First-principles data

With PBEsol ΔSCF on r2SCAN geometries, we obtain for the complex formed by silicon-site antimony and silicon-site boron in zinc blende Si₀.₅Ge₀.₅ in F4̄3m, no. 216 (an ordered alloy, charge 0, atom: Ge with 1 B at 2.12 Å, 2 Si at 2.42 Å and 1 Sb at 2.64 Å, 2.1 Å from the defect) (remark: such values missed their lab check; one k-point can split like atoms by about 0.3 eV) a ΔBE(Ge 2p) vs. defect-free bulk of 0.15 eV. With PBEsol ΔSCF on HSE06 geometries, we obtain for a Ge atom (bonded to 2 Si at 2.42 Å and 1 Ge at 2.52 Å; 2.1 Å from the defect's centre; 0.8 Å into the Si0.5Ge0.5 from the interface) at a Ge vacancy (charge -1; spin moment 1 μB; 2.1 Å into the Si0.5Ge0.5 from the interface) in a stack of pseudomorphic Si₀.₅Ge₀.₅ layer on the Si(001) substrate (remark: atoms' shifts narrowly missed their lab check; one small model of the interface; the mean of any spin-split line) a Ge 2p XPS chemical shift relative to the average binding energy inside defect-free Si₀.₅Ge₀.₅ of -0.74 eV. With HSE06 ΔSCF, we obtain for a Ge atom (bonded to 1 H at 1.62 Å and 3 Ge at 2.44 Å; bonded to the added H; 3.9 Å into the Ge from the interface) at interstitial H (charge -1; 5.0 Å into the Ge from the interface) in a stack of GeO₂-covered Ge(001) (remark: atoms' shifts narrowly missed their lab check; one small model of the interface) a ΔBE(Ge 2p) vs. the interior mean of defect-free Ge of -0.44 eV.